With HSE06 hybrid DFT, we obtain for Sr2P2Se6 (P2_1/c) a calculated bandgap energy of 3.2 eV.
Calculations on Ta3O2 (P4/mmm) with r2SCAN meta-GGA yield a density of 13.22 g cm⁻³, an energy above the convex hull of competing phases of 269 meV/atom, a cohesive energy of the solid of 7.35 eV atom⁻¹ and a DOS at the Fermi level of 0.52 per eV per atom.
With HSEsol, we obtain for Cs16PbHg7I8Br24 (Cm) a calculated smallest direct band-gap energy Eg,dir of 3.15 eV, a calculated electronic band gap Eg with SOC included of 3.00 eV, a density of 4.60 g cm⁻³ and an energy above the convex hull of competing phases of 14 meV/atom.
With HSE06+D3, we obtain for Zn4TeSe2S (I-42m) an atomic volume of 23 Å^3/atom.
With r2SCAN meta-GGA, we obtain for CaMn2Bi2 (P-3m1) an atomic volume of 28 Å^3/atom.
Calculations on La2URu2 (P4/mbm) with r2SCAN meta-GGA yield a calculated bandgap energy of 0.0 eV.
With r²SCAN+rVV10, we obtain for Bi24HfSb7Se48 (Cm) an atomic volume of 29 Å^3/atom.
Calculations on the YTh3As4 (100) surface (Pm-3m) with the study of adsorption in HSE06 (starting from r²SCAN's structures) yield an Ead of H using HSE06 of 0.11 eV, an Ead of N using HSE06 of -0.20 eV and a HSE06 adsorption energy difference ΔE_H* − ΔE_N* of 0.313 eV.
Calculations on Na3GaS3 (P21/c) with r2SCAN meta-GGA yield a r2SCAN electronic dielectric constant of 3.66.
With r2SCAN meta-GGA, we obtain for MnRuSn4 (I422) (remark: the magnetic order is undecided) a maximum atomic magnetic moment μ_max of 3.50 μ_B, a μ0M of 0.33 T, an abs(P(EF)) of 27 % and an E(lowest non-FM order) − E(FM) of -2 meV per magnetic atom.
Calculations on BeGeAsP (Cc) with r²SCAN+rVV10 yield an atomic volume of 18 Å^3/atom.
Calculations on Na5PS4F2 (Amm2) with r²SCAN+rVV10 yield a bulk modulus B of 32 GPa.
Calculations on ZrNi2Si3 (I4/mmm) with GGA-PBEsol yield a bulk modulus B of 175 GPa.
With RPBE, we obtain for the Zr2GaN (10-10) surface (P6_3/mmc) an oxygen adsorption energy calculated with the RPBE functional of -1.96 eV, a DFT-RPBE CO adsorption energy of -1.17 eV and a RPBE ΔΔE_ads (O − CO) of -0.80 eV.
Calculations on the Mn4FeGa (310) surface (Cm) with r2SCAN meta-GGA yield a γ_surf of 1.6 J m-2.
Calculations on Ir8As23S (Pm) with r2SCAN meta-GGA yield a magnetic moment per atom of 0.0 Bohr magnetons per atom.
Calculations on Sr2CuAl7 (P-4m2) with r²SCAN+rVV10 yield an atomic volume of 21 Å^3/atom.
Calculations on AgGa5Se4S4 (P-4) with HSE06 hybrid DFT yield a calculated smallest direct band-gap energy Eg,dir of 2.09 eV and a calculated electronic band gap Eg with SOC included of 2.00 eV.
With the study of a defect (r²SCAN+rVV10, against HSE06's band edges, with one trapped carrier's self-interaction removed), we obtain for a C-on-O substitution in cubic RuO4 a ΔEf of the defect at midgap under optimal growth conditions for its formation of 2.18 eV.
With r2SCAN meta-GGA, we obtain for the Hf4O (221) surface (Cmce) an E_vac − EF of 3.8 eV.
With GGA-PBEsol, we obtain for the Zr2TiN3 (103) surface (Immm) a γ_surf of 1.5 J m-2.
Calculations on AgIn2SbTe2 (I-4m2) with r²SCAN+rVV10 yield a shear modulus of 16 GPa and an E-modulus of 43 GPa.
Calculations on Ca2MnN3 (Cmce) with r2SCAN meta-GGA yield a maximum atomic magnetic moment μ_max of 1.27 μ_B, a μ0M of 0.00 T and an E(lowest non-FM order) − E(FM) of -36 meV per magnetic atom.
Calculations on HfTa2C3 (Immm) with r2SCAN meta-GGA (remark: 100% if the elements aren't told apart) yield a fraction of the Wulff shape covered by the predominant {hkl} family of 66.8 %.